Task: estimate the rev-vdW-DF2 result for the surface reaction CH₃NC(CH₂)NCH₂_ads → CH₃NCCH₂_ads + CH₂N_ads on NiSi₂(111), Si termination.
Answer: N-C distance in the transition state (breaking bond) 1.93 Å, magnitude of the transition state's imaginary frequency (rigid slab) 284 cm-1, net Bader charge on the adsorbate in the transition state -1.81 e and zero-point correction to the forward barrier -0.08 eV

Task: estimate the rev-vdW-DF2 result for the reaction CH3NC* → CH3* + CN* on Mo/N-terminated β-Mo2N(001).
Answer: N-C distance in the transition state (breaking bond) 1.95 Å, magnitude of the transition state's imaginary frequency (rigid slab) 567 cm-1, net Bader charge on the adsorbate in the transition state -1.18 e and zero-point correction to the forward barrier -0.13 eV

Q: What does rev-vdW-DF2 give for the reaction CH2NC(CH3)NC* → CH3CNCH2* + CN* on Ni-terminated δ-Ni2Si(100) (axes b < a < c)?
A: The N-C distance in the transition state (breaking bond) is 2.07 Å, the magnitude of the transition state's imaginary frequency (rigid slab) is 312 cm-1, the net Bader charge on the adsorbate in the transition state is -0.63 e and the zero-point correction to the forward barrier is -0.07 eV.

Task: estimate the rev-vdW-DF2 result for the reaction CH3N(C)CH* → CH3NC* + CH* on Ni(111).
Answer: N-C distance in the transition state (breaking bond) 1.85 Å, magnitude of the transition state's imaginary frequency (rigid slab) 431 cm-1, net Bader charge on the adsorbate in the transition state -0.65 e and zero-point correction to the forward barrier -0.06 eV

Q: What does rev-vdW-DF2 give for the dissociation step *CH₃N(C)CH → *CH₃NC + *CH on the (111) facet of Rh?
A: The N-C distance in the transition state (breaking bond) is 1.80 Å, the magnitude of the transition state's imaginary frequency (rigid slab) is 477 cm-1, the net Bader charge on the adsorbate in the transition state is -0.45 e and the zero-point correction to the forward barrier is -0.09 eV.

Task: estimate the rev-vdW-DF2 result for the reaction CH₂NC* → CH₂* + CN* on Ru/Si-terminated CsCl-type RuSi(110).
Answer: N-C distance in the transition state (breaking bond) 2.16 Å, magnitude of the transition state's imaginary frequency (rigid slab) 274 cm-1, net Bader charge on the adsorbate in the transition state -0.59 e and zero-point correction to the forward barrier -0.09 eV

Task: estimate the rev-vdW-DF2 result for the reaction CH3NC(CH2)NCH2* → CH3NCCH2* + CH2N* on Si-terminated MnP-type RhSi(011) (axes b < a < c).
Answer: N-C distance in the transition state (breaking bond) 1.94 Å, magnitude of the transition state's imaginary frequency (rigid slab) 300 cm-1, net Bader charge on the adsorbate in the transition state -1.24 e and zero-point correction to the forward barrier -0.10 eV

Task: estimate the rev-vdW-DF2 result for scission of surface-bound CH₃NCH₂CHN(CH₂)CH₃ into surface-bound CH₃NCH₂CH and CH₃NCH₂ on the Ni/Si termination of NiSi(111).
Answer: N-C distance in the transition state (breaking bond) 2.29 Å, magnitude of the transition state's imaginary frequency (rigid slab) 259 cm-1, net Bader charge on the adsorbate in the transition state -2.38 e and zero-point correction to the forward barrier -0.13 eV

Q: What does rev-vdW-DF2 give for the dissociation step *CH₃N(CH)CH₂ → *CH₃NCH + *CH₂ on the (111) facet of Cu?
A: The N-C distance in the transition state (breaking bond) is 2.08 Å, the magnitude of the transition state's imaginary frequency (rigid slab) is 376 cm-1, the net Bader charge on the adsorbate in the transition state is -0.62 e and the zero-point correction to the forward barrier is -0.14 eV.

Q: What does rev-vdW-DF2 give for the reaction CH2NC* → CH2* + CN* on Al/Rh-terminated RhAl(110)?
A: The N-C distance in the transition state (breaking bond) is 2.15 Å, the magnitude of the transition state's imaginary frequency (rigid slab) is 265 cm-1, the net Bader charge on the adsorbate in the transition state is -0.68 e and the zero-point correction to the forward barrier is -0.07 eV.